Task: estimate the RPBE result for MnP-type NiSi with C substituted on Si sites at the (110) twin boundary (one solute atom per 0.68 nm²) (remark: not checked against measurements; the solute relaxes over 1 Å off that site).
Answer: ΔE_seg for the lowest-energy segregation site, bulk NiSi substitutional reference (negative = attractive) -0.51 eV